crystal	system	method	remark	result
amorphous InGaZnO4 quenched at 3 K/ps	O atom (of a hydroxyl; neighbours Ga at 1.88 Å (which has 4 O), Zn at 2.09 Å (4 O), Zn at 2.39 Å (4 O); H at 0.974 Å; 0.97 Å from the defect) at interstitial H (charge +1; as a hydroxyl; nearest metals Zn at 2.6 Å, Ga at 2.6 Å, Zn at 2.7 Å, In at 2.8 Å and In at 3.2 Å)	HSE06 ΔSCF on r2SCAN geometries	a learned potential made the glass; includes a lasting rearrangement of the glass; without the cell's charged background, about 0.2 eV higher per unit of positive charge	ΔEB(O 1s) with respect to the pristine-film O average 1.60 eV
α-cristobalite SiO2 (101) with silanol number αOH = 4.9 nm⁻² (single silanols)	surface O atom (bonded to H and Si, and to Hf of the adsorbate; level with the adsorbate-free surface's top heavy atom) beside the adsorbed product of the step O-H* + Hf(OEt)4 → O-Hf(OEt)3* + EtOH, adsorbate coverage of 0.61 per nm²	r2SCAN on r2SCAN+rVV10 geometries	the product may have lower forms	O Bader charge (ground state) -1.47 e; Bader atomic charge q(O) in the core-hole final state, hole charge counted -0.89 e
Ru(0001) surface with a 1/4 ML p(2×2) oxygen adlayer in hcp hollow sites	N atom (in N2; bonded to N, and to Ru of the surface) of reacted N2O (split into N2 (on Ru) and O (on Ru)), adsorbate coverage of 0.99 per nm²	r2SCAN+rVV10	other products may be lower	N–N bond length 1.11 Å; adsorbate–surface N–Ru bond length 1.99 Å; Δz above the uppermost heavy atom of the adsorbate-free surface 0.8 Å
monoclinic hafnium oxide	V(O) defect, minimum-energy configuration at every charge state	DD-r2SCAN	its two charges lie on unlike sites or axes; not checked against measurements	(0/+) charge transition level above the VBM 4.57 eV; pressure dependence of the (+1/0) level above EV, d(ET − EV)/dP 3 meV/GPa; rate of change with pressure of EC − ET for the (+1/0) level 4 meV/GPa
Si(111) with a monolayer of H (one on each outermost Si atom)	etch step (*Si)SiHCl2 + H2O(g) → *SiH + SiHCl2(OH)(g) (H2O breaking the last Si-Si back bond), lateral cell size: 1.15 nm²	transition-state theory on HSE06-D3(BJ)//r2SCAN+rVV10 with a ωB97M-V cluster correction	r2SCAN+rVV10 missed its lab check on barriers	log10(r/s⁻¹) for barrier crossing per vacant site from the gas at 1 Torr and 25 °C -21.1; log10(r/s⁻¹) for barrier crossing per vacant site from the gas at 1 Torr and 250 °C -11.0; log10(r/s⁻¹) for barrier crossing per vacant site from the gas at 1 Torr and 600 °C -5.5; log10 k (k in s⁻¹, reaction from the adsorbed state, 25 °C) -15.2; log10 k (k in s⁻¹, reaction from the adsorbed state, 250 °C) -4.2
amorphous Si3N4 with surface densities of 4.3 NH2 and 4.3 NH per nm²	reaction N-H* + MoO2Cl2 → N-MoO2Cl* + HCl at a full inhibitor layer of acetic acid (bound by AcOH + NH2* → C2H3O2* + NH3; 4.3 per nm²), less one molecule per cell,, 1.16 nm² periodic slab model	HSE06-D3(BJ)//r2SCAN+rVV10	not checked against measurements; its edge-sharing tetrahedra may be unusually reactive; one patch of a glass that a learned potential made; the slab has a lower form	ΔE‡ relative to the separated reactants -0.23 eV; activation barrier from the adsorbed state 1.18 eV; reaction energy from the separated reactants to the adsorbed products -0.61 eV; reaction energy between isolated reactants and isolated products -0.22 eV